DFT results

* hydroxylated (1̄11) surface of monoclinic HfO₂ with terminal and bridging OH coverages of 2.3 and 2.3 nm⁻², respectively, reaction O-H* + Ru(EtCp)2 → O-Ru(EtCp)* + EtCpH (Ru(EtCp)2 = bis(ethylcyclopentadienyl)ruthenium) at a full inhibitor layer of aniline (bound by aniline + OH* → C6H6N* + H2O; 4.6 per nm²), less one molecule per cell,, surface cell area 1.31 nm², p = 10 Pa: transition-state theory on rev-vdW-DF2//r2SCAN+rVV10 (remark: not checked against measurements; from a constrained structure, not a true saddle; the final products' energy is unknown; with estimated vibrations) log10 of the net rate per site in s⁻¹, ignoring competing reactions (150 °C) -69.6, log10 of the net rate per site in s⁻¹, ignoring competing reactions (250 °C) -56.5, log10 of the net rate per site in s⁻¹, ignoring competing reactions (350 °C) -47.6
* bare W(110), H2O adsorbed on a full inhibitor layer of trimethoxy(phenyl)silane (bound by SiPh(OMe)3 → SiC9H13O3* + ½ H2; 1.3 per nm²), 1.48 nm² cell, gas at 10 Pa: transition-state theory on optB88-vdW//r2SCAN+rVV10 (remark: r2SCAN+rVV10 missed its lab check on layers' densities and losses; includes a rearrangement of the surface; some of the layer's molecules broke further as it was packed) log10 of the equilibrium fractional coverage by the intact molecule, ignoring reactions (250 °C) -4.4
* clean TiN(100), reaction [C4H7O2]* + Mo(CO)6 → [C4H7O2]Mo(CO)5* + CO at a full inhibitor layer of butanoic acid (bound by nPrCOOH → C4H7O2* + ½ H2; 5.6 per nm²), less one molecule per cell,, slab cell with a surface area of 1.78 nm²: optB88-vdW//r2SCAN+rVV10 (remark: not checked against measurements; other bonds change too) reaction energy (from the separated reactants to the adsorbed products) 0.86 eV
* amorphous SiO₂ surface bearing 4.1 OH groups per nm², reaction C4H7O2* + H2O → nPrCOOH + OH* at a full inhibitor layer of butanoic acid (bound by nPrCOOH + OH* → C4H7O2* + H2O; 3.4 per nm²), slab cell with a surface area of 1.45 nm²: r2SCAN+rVV10 (remark: one patch of a glass that a learned potential made; the slab has a lower form) Bader charge of the reacting Si atom at the transition state 3.34 e, Bader charge of the reacting H atom at the transition state 0.65 e
* pristine Ru(0001), reaction C8H20NSi* → CH2* + C7H18NSi* at a full inhibitor layer of butyl(dimethylamino)dimethylsilane (bound by SiMe2(nBu)(NMe2) → SiC8H20N* + ½ H2; 1.9 per nm²), slab cell with a surface area of 1.57 nm²: r2SCAN+rVV10 Bader charge of the reacting Si atom at the transition state 2.71 e, Bader charge of the reacting C atom at the transition state -0.96 e, Bader charge of the reacting N atom at the transition state -1.40 e
* Cu(100) bearing 0.5 ML of fourfold-hollow Cl in a centred (2×2) arrangement, reaction MoO2Cl2 → MoO2Cl2 (which only trades Cl with the surface, and is left with no bond to it), surface cell area 1.01 nm², p = 10 Pa: transition-state theory on rev-vdW-DF2//r2SCAN+rVV10 (remark: this method missed its lab check on sticking probabilities; a higher saddle may lie on the way; a product has no bond to the surface, and might desorb; the saddle may be that of another motion) log10 of the reverse rate constant in s⁻¹ (250 °C) 5.0